Computed values

Within PBEsol, an isolated sheet of BiSnSbTe4 (under an in-plane biaxial strain of +1%) is found to have an EA of 4.5 eV.
An isolated sheet of germanium(II) selenide (uniaxial strain of +3% parallel to the shortest primitive vector) was studied in PW91 (remark: doubtful: the k-points may have missed a band edge, or a crossing of bands), where its E_vac − E_VBM equals 4.8 eV.
Within LDA (VWN), RuSnBa2O6 (Fm-3m, cubic) is found to have a density of states within about 0.2 eV of the Fermi energy of 0.460 states/eV per atom, a spin polarization near the Fermi level of -84.44 % and a maximum local spin moment of 1.234 Bohr magnetons.
Within LDA, an isolated sheet of GeSSe (remark: without LO-TO splitting) is found to have a highest Γ-point phonon frequency of 365 cm-1.